DFT results

## SiH2Br2 adsorbed on Si-terminated ZrSi2(021) (axes c < a < b)
rev-vdW-DF2 results
nearest surface Zr distance from adsorbate Si: 3.27 Å
nearest surface Zr distance from adsorbate H: 2.12 Å
longest Br–Si bond in the adsorbed species: 2.24 Å
longest Si–H bond in the adsorbed species: 1.53 Å

## monoclinic ZrO2 [P21/c], F on O's site next to Si on Zr's site, charge 0, spin 1/2, on the O site with 4 Zr at a mean 2.21 Å, about C1 symmetry, nucleus: O with 1 Si at 1.66 Å and 2 Zr at 2.13 to 2.22 Å, 1.66 Å from the atom with the most spin
DD-PBE0 on HSE06 geometries results
remark: this charge is never the stable one
Fermi contact hyperfine coupling a_iso of ¹⁷O: -61.6 MHz
axial component of the ¹⁷O hyperfine tensor, (A∥ − A_iso)/2: -8.68 MHz
¹⁷O NQCC: -3.19 MHz
Voronoi atomic spin population ρ: 0.053 electrons